LAK on r2SCAN geometries gives an O atom (bonded to 1 In and 2 Ga; 2.71 Å from the defect) at an O vacancy holding one H (charge +1; as H on metal; the missing O was bonded to 4 Ga; nearest metals Ga at 1.8 Å, Ga at 2.0 Å, Ga at 2.2 Å, Ga at 2.2 Å and Ga at 3.3 Å) in indium gallium oxide (amorphous, 1 In per 2 Ga) (remark: such values missed their lab check; a learned potential made the glass) a quadrupole coupling C_Q of ¹⁷O of 4.54 MHz.
r2SCAN+rVV10 predicts that EtCOOH adsorbed on Ru(0001), with a full layer of H in fcc hollows (0.99 intact molecules per nm²) has a shortest nonbonded distance from adsorbate O to surface Ru of 3.40 Å.
HSE06-D3(BJ)//r2SCAN+rVV10 predicts that the reaction O-H* + SiH3(nBu) → O-SiH2(nBu)* + H2 (SiH3(nBu) = butylsilane) on OH-terminated amorphous Al₂O₃ (7.2 OH nm⁻²) (1.11 nm² supercell) (remark: r2SCAN+rVV10 missed its lab check on barriers; a higher saddle may lie on the way; includes a surface proton's move; one patch of a glass that a learned potential made; the slab has a lower form) has an activation barrier (from the adsorbed state) of 0.89 eV.
ωB97M-V with measured sublimation enthalpies and rev-vdW-DF2's formation energy of the solid predicts that the reaction 2 AlH3(N(CH3)3)(g) + Rh(CH2CHCH2)(CO)2(g) → RhAl(s) + AlH2(CH2CHCH2)(g) + 2 N(CH3)3(g) + 2 CO(g) + 2 H2(g) (remark: this method missed its lab check) has a reaction enthalpy at 298 K of -1.10 eV.
ωB97M-V//ωB97X-D3(BJ) predicts that gaseous CuCl(NH3) (name: amminechlorocopper) (remark: not checked against measurements; the double hybrid and the other functionals disagree) has a vertical ionization energy of 8.95 eV and an adiabatic ionization energy of 8.90 eV.
TASK gives H interstitial (H_i) near the interface, nitrided SiO₂ on 4H-SiC polar faces (in amorphous SiO₂, 1.1 Å from interface 1 (nitrided SiO₂ on Si-face 4H-SiC(0001)), bonded to 1 C for q = +2 and 1 Si for q = -1) (remark: one site in one model; the same calculation in HSE06 missed its lab check) a transition level above valence band of 4H-SiC (+1/0) of 1.57 eV and a transition level above valence band of 4H-SiC (0/-1) of 1.55 eV.
HSE06 + transition-state theory with a kT/h prefactor predicts that oxygen vacancy near the a-Al₂O₃/a-In₃GaZn₂O₈ interface (1.4 Å into the amorphous Al2O3 from interface 2, total charge 0, reaction: the O vacancy + H2 → 2 H on its cations) (remark: one path at one site in one model; the reactants have a lower arrangement; not checked against measurements) has a log10 of the zero-point-corrected forward rate per second (at 125 °C) of 3.8 and a log10 of the zero-point-corrected forward rate per second (at 400 °C) of 7.7.
r2SCAN+rVV10 gives the reaction iPrOH → OiPr* + H* (by O-H scission, opening one of the surface's Si-O bonds; iPrOH = isopropanol) on methylated amorphous SiO2 (a model of SiOCH), with 2.8 Si-CH3 and 1.4 OH per nm² (1.45 nm² cell) (remark: one patch of a glass that a learned potential made; the slab may have a lower form) a H-O distance at the transition state (a bond that the reaction forms) of 1.26 Å, a O-Si distance at the transition state (a bond that the reaction forms) of 1.75 Å, a O-H distance at the transition state (a bond that the reaction breaks) of 1.15 Å, a O-Si distance at the transition state (a bond that the reaction breaks) of 2.01 Å and a lower bound on the transition state's imaginary frequency of 850 cm-1.
DD-PBE0 on HSE06 geometries gives nickel replacing hafnium (NiHf) in monoclinic HfO₂ (charge 0, spin 1, about C1 symmetry, nucleus: Ni with 6 O at 1.86 to 2.18 Å, part of the defect and with the most spin) (remark: transition-metal guests' couplings missed their lab check; the ground state is unsure; the orbital term is left out, and may be large) an axial ⁶¹Ni hyperfine coupling b (A∥ = a + 2b) of -34.3 MHz.
PBE0-D3(BJ)//ωB97X-D3(BJ) gives the gas-phase ion-pair formation e⁻ + Rh(thd) → Rh⁺ + thd⁻ + e⁻ (thd: 2,2,6,6-tetramethyl-3,5-heptanedionato) (remark: not checked against measurements; a ground state's spin is unsure; an atom's spin-orbit lowering may be too small) a thermochemical threshold energy at 0 K of 8.04 eV.
DD-RSH-CAM gives Al on Si's site in beta-Si3N4 [P63/m] a distance from the Al atom to its nearest neighbour, N (charge 0) of 1.81 Å, a displacement of the Al atom from the lattice site (charge 0) of 0.10 Å, a distance from the Al atom to its nearest neighbour, N (charge -1) of 1.83 Å and a displacement of the Al atom from the lattice site (charge -1) of 0.02 Å.
PBE0-D3(BJ) predicts that the gas-phase reaction In(iPrCp) → In + iPrCp has a shortest In-C distance to the leaving ligand in the reactant of 2.601 Å, a longest In-C distance to the leaving ligand in the reactant of 2.628 Å, a total Wiberg-Mayer bond order to the leaving ligand of 1.15, a Bader charge on the leaving ligand in the reactant of -0.53 e and an electronic dissociation energy to unrelaxed fragments of 336 kJ/mol.
DFT (r2SCAN) predicts that a Zn atom (bonded to 4 O; 2.51 Å from the defect) at interstitial H (charge +1; as a hydroxyl; nearest metals In at 2.3 Å, Zn at 2.5 Å, In at 2.6 Å, In at 2.6 Å and In at 2.9 Å) in indium zinc oxide (amorphous, 1 In per 1 Zn) (remark: not checked against measurements; a learned potential made the glass; without the cell's charged background, about 0.2 eV higher per unit of positive charge; with the core hole its sign may differ) has an initial-state Zn 1s binding-energy shift (relative to its element's mean in the defect-free film) of 0.38 eV and an initial-state Zn 1s binding-energy shift (relative to the same atom without the defect) of 0.17 eV.
PBE0-D3(BJ)//ωB97X-D3(BJ) predicts that the dissociative (e,2e) reaction of gas-phase AsO₂I leading to neutral AsOI and the O⁺ ion (remark: not checked against measurements) has a thermochemical threshold energy at 0 K of 16.75 eV.
r2SCAN-D4//ωB97X-D3(BJ) gives the gas-phase silylation reaction AlH(CH₃)₂ + Si₂Cl₆ → Al(SiCl₃)(CH₃)₂ + SiHCl₃ (remark: not checked against measurements) a reaction enthalpy at 298 K of -16.3 kJ/mol.
r2SCAN+rVV10//rev-vdW-DF2 predicts that SiH2I adsorbed on Si-terminated PtSi(011) (axes b < a < c) precovered with 3.8 CH2CHCH2 per nm² (surface cell area 1.58 nm²) (remark: the same calculation in rev-vdW-DF2 missed its lab check on clean surfaces) has a formation energy (against SiH4(g), HI(g) and H2(g)) of -1.37 eV and a change in adsorption energy from the clean surface (positive if weaker) of 0.61 eV.
HSE06 + Boltzmann transport with a constant mean free path gives LuCu₄Al₈ intermetallic [I4/mmm] (relaxed using the r2SCAN functional) (remark: not checked against measurements) a transverse orbital magnetoresistance Δρ/ρ (averaged over three axes, with field times mean free path at 100 T nm) of 3.5 %, a transverse orbital magnetoresistance Δρ/ρ (averaged over three axes, with field times mean free path at 1000 T nm) of 79 %, a longitudinal orbital magnetoresistance Δρ/ρ (averaged over three axes, with field times mean free path at 100 T nm) of 1.7 % and a longitudinal orbital magnetoresistance Δρ/ρ (averaged over three axes, with field times mean free path at 1000 T nm) of 25 %.
PBE0-D3(BJ)//ωB97X-D3(BJ) gives the gas-phase dissociative electron attachment e⁻ + ZrH2Cl2 → ZrHCl2⁻ + H (remark: not checked against measurements; a ground state's spin is unsure) a thermochemical threshold energy at 0 K of 1.54 eV.
rev-vdW-DF2//r2SCAN+rVV10 predicts that the reaction Ru(EtCp)2 → C14H17Ru* + H* (by C-H scission, on the surface's metal atoms; Ru(EtCp)2 = bis(ethylcyclopentadienyl)ruthenium) at a full inhibitor layer of trimethoxy(propyl)silane (bound by Si(nPr)(OMe)3 → SiC5H13O2* + CH3O*; 1.7 per nm²) on clean TiN(100) surface (1.78 nm² supercell) (remark: not checked against measurements; other bonds change too) has a reaction energy (from the separated reactants to the adsorbed products) of 1.67 eV.
B3LYP-D4/C-PCM predicts that the second intermediate in the aqueous cleavage of the Si-O bond of Si(NH2)2(OH)-OSiH3 (a cluster model of silicon oxynitride) by water (3 further explicit waters, in pure water, associative path; at this point: adduct) has a Si-O distance (bond to the leaving group) of 1.658 Å.
r2SCAN+rVV10 on rescaled rev-vdW-DF2 geometries gives one Hf atom replacing one Si atom 0.4 Å under the Si-terminated (101̄2) face of NbSi₂ (remark: the same calculation in rev-vdW-DF2 missed its lab check on pure metals) a substitution energy (Hf taken from solid Hf, Si returned to solid Si) of 0.98 eV and a segregation energy (from the like site 4.1 Å deep, negative if this site is favored) of -0.50 eV.
r2SCAN+rVV10 predicts that polar Pca2₁ HfO₂ containing Cr on 6.25% of cation sites together with compensating O-site vacancies on 1.56% of O sites (σ = 0, single SQS configuration, Hf₃₀Cr₂O₆₃) (remark: not checked against measurements) has a lattice constant a of 5.223 Å, a lattice constant b of 5.010 Å and a lattice constant c of 5.028 Å.
ωB97M-V//ωB97X-D3(BJ) predicts that the electron-induced heterolytic cleavage TiCl₄(PH₃) → TiCl₃(PH₃)⁺ + Cl⁻ in the gas phase (remark: not checked against measurements) has a thermochemical threshold energy at 0 K of 7.18 eV.
HSE06 on r2SCAN+rVV10 geometries gives monolayer WS₂ sandwiched between two MoS₂ monolayers in AbA BcB CaC registry (lettered from the bottom) (stacking written from the bottom layer up, anion sites capitalized, lattice mismatch fully accommodated by strain) (remark: not checked against measurements) a share of the conduction band minimum on layer 2 from the bottom of 0.00 % and a share of the conduction band minimum on layer 3 from the bottom of 0.00 %.